iron beryllium hydride (Fe6Be2H) (Fm-3m), double counting: fixed, kelvin: 600 | r2SCAN+DMFT at 600 K with a fixed double counting, paramagnetic | paramagnet's gap by DMFT 0.0 eV